optPBE-vdW predicts that orthorhombic Cr4C3O (space group Cmmm, no. 65) (remark: doubtful: it includes the strain energy of another functional's geometry) has an enthalpy of formation of -0.3 eV atom⁻¹.